DFT results

According to HSE06 on r2SCAN geometries, an In atom (neighbours O at 2.07, 2.09, 2.17, 2.18 and 2.30 Å; nearest metal In at 3.14 Å; 5.12 Å from the defect) at an O vacancy holding one H (charge 0; as H on metal; the missing O was bonded to 3 In; nearest metals In at 1.6 Å, In at 2.1 Å, In at 2.4 Å, In at 3.1 Å and In at 3.8 Å) in amorphous In2O3 (remark: not checked against measurements; a learned potential made the glass; this method's Ga and In couplings were 30 to 70% too small in two measured radicals; the isotropic part lacks core polarization; this form is never the stable one in HSE06) has an isotropic ¹¹⁵In hyperfine coupling of 110 MHz, a principal ¹¹⁵In hyperfine value (smallest in size) of 107 MHz, a principal ¹¹⁵In hyperfine value (middle in size) of 107 MHz and a principal ¹¹⁵In hyperfine value (largest in size) of 116 MHz.
At the optB88-vdW//r2SCAN+rVV10 level, the reaction Hf(NMe2)4 → C8H23HfN4* + H* (by C-H scission; Hf(NMe2)4 = tetrakis(dimethylamido)hafnium) at a full inhibitor layer of 1,3-dimethylimidazol-2-ylidene (bound by IMe → C5H7N2* + ½ H2; 3.4 per nm²), less one molecule per cell, on pristine Cu(111) (surface cell area 1.48 nm²) (remark: not checked against measurements; from a constrained structure, not a true saddle; its electronic state is in doubt; the inhibitors move aside, over an unknown barrier) shows a transition-state energy (relative to the separated reactants) of 0.49 eV and an activation barrier (from the adsorbed state) of 1.70 eV.
At the PBE0-D3(BJ)//ωB97X-D3(BJ) level, the gas-phase protolysis WH2Cp2 + N2H4 → WH2(NH2NH)Cp + CpH (remark: the same calculation in ωB97M-V missed its lab check on activation energies) shows an activation enthalpy at 298 K (from separated reactants, singlet path) of 144.3 kJ/mol.
According to r²SCAN, B2 LuPd (remark: not checked against measurements) has an electron-phonon coupling constant λ of 0.289, a transport electron-phonon coupling constant λ_tr of 0.353 and a logarithmic average phonon energy ω_log of 9.17 meV.
According to r2SCAN-D4/SMD//B3LYP-D4, the aqueous cleavage of the Si-O bond of Si(OH)3-OSi(OH)3 (a cluster model of SiO2) by acid hydrolysis with H3O⁺ (no further explicit waters, etchant at 1 mol/L, associative path) (remark: this method missed its lab check; with so few waters the separated reactants lie too high, so the etchant seems too reactive) has a Gibbs energy barrier at 25 °C (largest rise from the reactants or any minimum reached first) of 95.9 kJ/mol and a log10 of the Eyring rate per bond in s⁻¹ (25 °C, 1 mol/L of etchant) of -4.0.
According to PBE0-D3(BJ)//ωB97X-D3(BJ), the gas-phase ion-pair formation e⁻ + AlH(iBu) → AlH⁻ + iBu⁺ (rearranged) + e⁻ (remark: not checked against measurements) has a thermochemical threshold energy at 0 K of 8.01 eV.
At the r²SCAN level, an O atom (bonded to 1 In and 3 Ga at 1.91 to 2.58 Å) in amorphous phase of In-Ga-Zn-O with 1:2:1 cation stoichiometry (sample 3, generated by quenching, no defect introduced) (remark: such values missed their lab check; a learned potential made the glass) shows a quadrupole coupling C_Q of ¹⁷O of 4.77 MHz and a field-gradient asymmetry η of 0.33.
At the LAK on r2SCAN geometries level, an In atom (bonded to 6 O at 2.07 to 2.31 Å) in amorphous phase of In-Ga-Zn-O with 2:2:1 cation stoichiometry (sample 5, generated by quenching, no defect introduced) (remark: such values missed their lab check, which had only other elements; a learned potential made the glass) shows a quadrupole coupling C_Q of ¹¹⁵In of -198 MHz.
At the r²SCAN level, an In atom (neighbours O at 2.11, 2.14 and 2.19 Å; H at 1.91 Å; nearest metal Zn at 3.06 Å; 1.91 Å from the defect) with the most spin in its sphere at an O vacancy holding one H (charge 0; as H on metal; the missing O was bonded to 3 In; nearest metals In at 2.0 Å, In at 2.0 Å, In at 2.7 Å, In at 3.4 Å and In at 3.5 Å) in amorphous In-Zn mixed oxide with a molar In-to-Zn ratio of 2:1 (remark: not checked against measurements; a learned potential made the glass; it may ionize in a larger cell; this method's Ga and In couplings were 30 to 70% too small in two measured radicals; the isotropic part lacks core polarization; this form is never the stable one in HSE06) shows an isotropic ¹¹⁵In hyperfine coupling of 2435 MHz, a principal ¹¹⁵In hyperfine value (smallest in size) of 2348 MHz, a principal ¹¹⁵In hyperfine value (middle in size) of 2350 MHz and a principal ¹¹⁵In hyperfine value (largest in size) of 2607 MHz.
According to HSE06, a vanadium dopant on a Hf site in monoclinic HfO2 (P2_1/c, #14) (spin state with total moment 2 μB for defect charge -1 and 3 μB for defect charge -2) has a mass-weighted displacement ΔQ between the charge states (-1/-2) of 2.18 amu^½ Å and a largest displacement of an atom between the charge states (-1/-2) of 0.22 Å.
At the PBEsol ΔSCF on r2SCAN+rVV10 geometries level, a surface C atom (bonded to 3 H, and to F of the adsorbate; 0.8 Å above the adsorbate-free surface's top heavy atom) beside reacted F2 (split into CH3F (with CH3 from the slab, with no bond to the surface) and F (on Si)) on α-cristobalite SiO2(101) surface with 4.9 Si-CH3 groups per nm² (surface concentration Γ = 0.61 nm⁻²) (remark: its lab check passed, but had no case like this; other products may be lower) shows a core-level C 1s binding energy (from the vacuum level of the adsorbate-free surface, calibrated to one measured line) of 291.87 eV.
At the rev-vdW-DF2//r2SCAN+rVV10 level, the reaction OH(surface) + 1/2 F2(g) → F(surface) + 1/2 O2(g) + 1/2 H2(g) on hydroxylated (0001) surface of α-Al2O3 (15.3 bridging OH per nm²) after OH-to-F exchange of 15.3 per nm² (1.37 nm² supercell) (remark: not checked against measurements) shows a mean reaction energy (from zero up to this coverage) of -0.72 eV.
At the transition-state theory on r2SCAN+rVV10 level, an isolated Pt adatom on Al(111) (remark: this method missed its lab check on barriers; the prefactor is assumed, and may be tenfold off) shows a rate per path of exchange with a surface atom (25 °C) of 1400 s⁻¹, a rate per path of exchange with a surface atom (100 °C) of 100000 s⁻¹, a rate per path of exchange with a surface atom (250 °C) of 1.3e+07 s⁻¹ and a rate per path of exchange with a surface atom (400 °C) of 2e+08 s⁻¹.
According to DD-PBE0, interstitial O in amorphous In-Ga-Zn oxide (In:Ga:Zn = 5:1:3) (at a site where it rests at charge 0 as a peroxide ion, with O bonded to Zn at 2.02 Å, Zn at 2.10 Å, In at 2.23 Å, and O bonded to Zn at 2.00 Å, In at 2.31 Å) (remark: a learned potential made the glass; not checked against measurements, and a related check on crystals missed; a single hole may be bound too weakly; one site in one model) has an effective correlation energy U of -0.35 eV.
According to r²SCAN, an O atom (bonded to 2 In and 2 Zn; 3.17 Å from the defect) at an O vacancy holding one H (charge -1; as H on metal; the missing O was bonded to 1 In and 3 Zn; nearest metals Zn at 1.5 Å, Zn at 2.0 Å, Zn at 2.1 Å, In at 2.1 Å and In at 3.5 Å) in amorphous In-Zn mixed oxide with a molar In-to-Zn ratio of 1:3 (remark: such values missed their lab check; a learned potential made the glass; it may ionize in a larger cell; metals trap two of the electrons, and in HSE06 such forms are almost never as stable as charge +1; the sign means little, as η is near 1) has a quadrupole coupling C_Q of ¹⁷O of 2.27 MHz and a field-gradient asymmetry η of 0.95.
According to r2SCAN-D4//PBE0-D3(BJ), the gas-phase reaction CH2CHCHCCH2 → CH2CHCCCH2 + H (remark: not checked against measurements) has a reaction enthalpy at 298 K of 333.4 kJ/mol.
At the PBEsol on rescaled r2SCAN geometries (VASP) level, C on N's site at the intrinsic stacking fault on (111) in AlN (F-43m) (charge -1, relative to its site in the bulk on the polar fault's lower-energy side) (remark: not checked against measurements; uncertain by about 0.02 eV from the potential step across the fault) shows a site energy (0.3 Å from the fault's middle towards the anion face, in hexagonal stacking) of 0.248 eV, a site energy (2.2 Å from the fault's middle towards the cation face, in hexagonal stacking) of 0.489 eV and a site energy (2.8 Å from the fault's middle towards the anion face, in cubic stacking) of 0.009 eV.
At the ωB97M-V/SMD//B3LYP-D4 level, the second transition state in the aqueous cleavage of the Si-O bond of Si(CH3)3-OSiH3 (a cluster model of a low-k organosilicate) by NH2OH (by its O) (3 further explicit waters, etchant at 1 mol/L, associative path; at this point: Si-O breaks) shows a Si-O Wiberg bond order (bond to the leaving group) of 0.12, an intrinsic atomic orbital charge on the central Si of 1.52 e and an intrinsic atomic orbital charge on the leaving O of -1.04 e.
According to PBEsol, Sn impurity at the bcc Mo Σ9 (114)[1-10] symmetric tilt GB (GB solute coverage = 1.19 atoms nm⁻²) (remark: the same calculation in r2SCAN missed its lab check) has a segregation energy from its most stable site in bulk Mo (negative if bound) (most stable site) of -1.23 eV.
According to optB88-vdW//r2SCAN+rVV10, the reaction Hf(NO3)4 → Hf(NO3)4* (between the inhibitors) at a full inhibitor layer of (dimethylamino)trimethylsilane (bound by SiMe3(NMe2) → SiC5H14N* + ½ H2; 1.9 per nm²) on pristine Ru(0001) (surface cell area 1.57 nm²) (remark: not checked against measurements; other bonds change too; the inhibitors move aside, over an unknown barrier) has a reaction energy (from the separated reactants to the adsorbed products) of -4.95 eV.
According to HSE06, a Zn atom (bonded to 4 O at 1.94 to 2.19 Å; 5.4 Å into the amorphous InGaZnO4 from the interface) in a stack of amorphous SiO2 on amorphous InGaZnO4 (model 2) (remark: one small model of the interface) has an intrinsic-atomic-orbital (IAO) charge of Zn (ground state) of 1.53 e.
According to PBEsol on r2SCAN geometries, an extra Sb atom in porous organosilicate glass (SiCOH) with two methyl groups to three Si (charge 0, mean over cells' lowest sites) (remark: not checked against measurements; the glass is a bond-switching model) has a solution energy (against bulk Sb) of 2.30 eV and a solution energy (against a free Sb atom) of -0.80 eV.
At the TASK level, an N vacancy near the pseudomorphic Al0.5Ga0.5N/GaN(0001) interface (d = 1.0 Å into Al0.5Ga0.5N from interface 1, (0001) Ga-face of GaN abutting Al0.5Ga0.5N, NN: 1 Al + 3 Ga) (remark: one site in one model; the same calculation in HSE06 missed its lab check) shows a transition level above valence band of GaN (+1/0) of 2.78 eV and a transition level above valence band of GaN (0/-1) of 2.92 eV.
At the RPBE on rescaled r2SCAN geometries level, an isolated 2.41 nm thick (0001) slab of WC (P-6m2, #187) (17 atomic layers, symmetric W termination) (remark: this method missed its lab check on elements' work functions) shows a work function of 4.86 eV.
At the ωB97M-V//ωB97X-D3(BJ) level, the gas-phase dissociation Si(O)MeF⁺ → SiMeF + O⁺ (remark: not checked against measurements) shows a dissociation energy at 0 K of 9.50 eV.
According to r²SCAN, an O atom (bonded to 2 Ga and 1 Zn; 2.49 Å from the defect) at an O vacancy holding two H (charge 0; as two H on metals; the missing O was bonded to 2 Ga and 1 Zn; nearest metals Ga at 1.9 Å, Zn at 2.1 Å, Ga at 2.5 Å, Ga at 3.1 Å and Zn at 3.4 Å) in am-InGaZnO4 (remark: such values missed their lab check; a learned potential made the glass) has a quadrupole coupling C_Q of ¹⁷O of 5.24 MHz and a field-gradient asymmetry η of 0.18.
At the r²SCAN level, a defect pair of interstitial C and a H interstitial in C (Fd-3m, #227) (minimum-energy configuration at every charge state) shows a relaxation volume (charge +1, Fermi level at the valence band top) of 12.8 Å³, a relaxation volume (charge +1, Fermi level at the conduction band bottom) of 13.7 Å³, a slope of the formation energy with tensile biaxial strain in the (001) plane (charge +1, Fermi level at the valence band top, minimum over orientations) of -795 meV/%, a slope of the formation energy with tensile biaxial strain in the (001) plane (charge +1, Fermi level at the valence band top, maximum over orientations) of -347 meV/%, a slope of the formation energy with tensile strain under uniaxial stress along [110] (charge +1, Fermi level at the valence band top, minimum over orientations) of -415 meV/% and a slope of the formation energy with tensile strain under uniaxial stress along [110] (charge +1, Fermi level at the valence band top, maximum over orientations) of -145 meV/%.
At the r2SCAN-D4//rev-vdW-DF2 level, gaseous Cu2(C7H12N3)2 in the saturated vapor over solid Cu2(C7H12N3)2 (C7H12N3 has SMILES C1CN=C2[N-]CCCN2C1) (molecular crystal, space group P21/c, 2 formula units per primitive cell) (remark: the same calculation in rev-vdW-DF2 missed its lab check on differences between like compounds; melting and decomposition are ignored; this method overstates metal-organics' vapor pressures, on average over tenfold; a very soft mode may overstate the entropy and pressure) shows a mole fraction (at the temperature where the vapor pressure is 1 Torr) of 1.
According to r2SCAN on r2SCAN+rVV10 geometries, a C atom (in C11H24HfN3; bonded to H, 2 C and Hf; one of 5 alike) of reacted HfCp(NMe2)3 (turned into C11H24HfN3 (with H from the slab, on O)) on hydroxylated monoclinic ZrO2(-111) surface (4.5 bridging OH/nm²) (surface concentration Γ = 0.75 nm⁻²) (remark: other products may be lower) has a Bader charge of C (ground state) of -0.12 e, a Bader charge of C (with the core hole, counting its charge) of -1.28 e, an adsorbate's gain of Bader electrons with the core hole (which overstates the charge transfer) of 0.11 and a range of the initial-state C 1s shifts over the like atoms (highest less lowest) of 0.07 eV.
At the DD-PBE0 on HSE06 geometries level, a Fe interstitial in GaN (charge +3, spin 5/2, about C3v symmetry, nucleus: Ga with 4 N at 1.93 to 1.99 Å, 3.87 Å from the atom with the most spin, mean of 3 alike) (remark: the isotropic part lacks core polarization) shows an isotropic ⁶⁹Ga hyperfine coupling a of -2.39 MHz and an axial ⁶⁹Ga hyperfine coupling b (A∥ = a + 2b) of 0.34 MHz.
According to ωB97M-V//ωB97X-D3(BJ), gaseous NHI (name: hydridoiodonitrogen) (remark: not checked against measurements; a ground state's spin is unsure) has an adiabatic electron affinity (the anion is in loosely held pieces) of 1.65 eV.
According to LC-ωPBE-D3(BJ)/SMD//B3LYP-D4, the aqueous cleavage of the Si-Si bond of SiH2(OH)-SiH2BH3⁻ (a cluster model of boron-doped silicon) by F⁻ (3 added explicit waters, c(etchant) = 1 mol/L, associative path instead of the lowest path located) (remark: this method missed its lab check; rough, as a constrained structure stands in for a saddle; continuum solvation is poor at so high a charge) has a Gibbs energy barrier at 25 °C (largest rise from the reactants or any minimum reached first) of 145.6 kJ/mol.